Calculated properties

(11-20) Au2CuSn3 surface in P6322, 7.4 Å thick film by DFT-HSE06 -> calculated energy gap 0.00 eV
In3Bi3Te5Se in Cm by DFT-r2SCAN -> calculated energy gap 0.49 eV
MgAu4Zn2Al in R-3m, Ge_Al, 1 in every 4 substituted by DFT-PBEsol -> N(E) within ~0.4 eV of EF 0.261 states/eV per atom
Y2V2O7 in C2/m, S substituting for O (site 3 of 3), 1 in 21 by DFT-r2SCAN -> net magnetic moment of the simulation cell (spin only) 6 μ_B, highest spin magnetic moment among all atomic sites 1.238 μ_B
(110) Hf5Ru4In surface in P4/mmm, 9.0 Å thick film by HISS -> N(E) within ~0.2 eV of EF 0.445 states/eV per atom
Y2CuTe in P21/m, Cd_Cu, 1 in every 8 substituted by PET-OMat-S (machine-learned potential) -> substitution energy E_sub -0.07 eV
WMo3N2 in P-4m2, neutral Mo vacancy (site 2 of 3), 24-atom cell by r2SCAN+SOC -> N(E) within ~0.4 eV of EF 0.513 states/eV per atom
(100) AuAg2In surface in I4/mmm, 4.1 Å thick film by DFT-r2SCAN -> surface energy 0.84 J m⁻²
La4SbAs2Te in P2/m, neutral V_Te, 32-atom host supercell, chemical potentials taken from the elemental phases by DFT-PBEsol -> ΔEf 4.13 eV
ScAlN2 in P4/nmm, (100) surface, 12.3 Å film by DFT-PBEsol -> surface energy 2.62 J m⁻²
Cu7Al3 in C2/m, (100) surface, 12.8 Å film by DFT (LDA) -> N(E) within ~0.2 eV of EF 0.356 states/eV per atom
CuV2F12 in P-1 by r2SCAN+D3(BJ) -> magnetization M 0.07 μB per atom
Y2PtSi3 in P6/mmm, Ge_Si, 1 in every 12 substituted by DFT-r2SCAN -> a-axis lattice constant 8.119 Å, c 4.117 Å, average distance from the impurity site to the 3 nearest atoms 2.388 Å, change in cell volume per atom 0.494 %
Ca3YAu4 in Im-3m, neutral O interstitial, 32-atom cell by r2SCAN+rVV10 -> N(E) within ~0.4 eV of EF 0.542 states/eV per atom
AlSn4 in Ccce by DFT-HSE06 (remark: doubtful) -> N(E) within ~0.2 eV of EF 0.430 states/eV per atom
ScPbIO6 in P312, (11-20) surface, 5.4 Å film by DFT-HSE06 (remark: doubtful: it includes the strain energy of another functional's geometry) -> surface energy 1.00 J m⁻²
(101) MnFe2F8 surface in I-42m, 4.3 Å thick film by HISS (remark: not the ground state) -> highest spin magnetic moment among all atomic sites 4.408 μ_B
Sr4MgZnSb4 in Cm by M06-SX -> calculated energy gap 1.20 eV
CoPTe in Pca21, (010) surface, 17.4 Å film by DFT-HSE06 -> calculated minimum direct energy gap 1.308 eV
SrMgNiGa in R3m, neutral Ga-on-Ni antisite, 32-atom cell by HISS -> N(E) within ~0.4 eV of EF 0.448 states/eV per atom
NpPt in Cmcm, (010) surface, 15.4 Å film by DFT (LDA) -> magnetization M 1.97 μB per atom
(11-20) CaZnPH surface in P63mc, 9.9 Å thick film by PET-OMAD-S (machine-learned potential) -> surface energy 0.81 J m⁻²
Pu4S3OF4 in I-42m by DFT-PBEsol -> average volume per atom 18.3 Å³/atom
MnPd7 in Fm-3m, Ag substituting for Pd (next to 12 Pd), 1 in 28 by DFT-r2SCAN (remark: not the ground state) -> N(E) within ~0.4 eV of EF 0.899 states/eV per atom, spin polarization near EF -26.67 %, net magnetic moment of the simulation cell (spin only) 26.62 μ_B, highest spin magnetic moment among all atomic sites 4.216 μ_B